V₂Pd₈NiRu (space group C2/m, monoclinic), +1.6% axial strain in the [010] direction by PET-OMat-S (machine-learned potential) → frequency of the lowest Γ-point optical mode (negative values denote imaginary frequencies) -65.37 cm⁻¹
Pt2Ge (space group I4/mmm) by DFT (r2SCAN) → average volume per atom 17 A^3/atom
Y3Co2Zn (space group P4/mmm) by hybrid DFT (HSE06) → E_form -0.4 eV per atom
Y₂PtGa₃ (space group Cm, monoclinic) by DFT (r2SCAN) → N(E) within ~0.2 eV of E_F 0.405 states/eV per atom
Te₂P₂S (space group R-3m, rhombohedral) by r2SCAN+D3(BJ) → E_form 0.1 eV per atom
Ga₄AlSb₄As (space group I-4m2, tetragonal) by DFT (PBEsol) → second-order elastic constant C33 82.56 GPa, second-order elastic constant C44 39.25 GPa, isotropic Poisson ratio (VRH) 0.255, Vickers hardness predicted by an empirical model 4.776 GPa, longitudinal sound velocity v_l (polycrystalline) 4.280 km s⁻¹, polycrystalline transverse sound velocity 2.455 km s⁻¹
Mg₂Sn₂P₃As (space group C2, monoclinic), (001) in-plane biaxial strain of +0.75% by DFT (PBEsol) (remark: without LO-TO splitting) → top zone-centre optical mode 349 cm⁻¹
Sc₂AlIn₃Se₆ (space group Cm, monoclinic) by DFT (r2SCAN) → E_form -1.1 eV per atom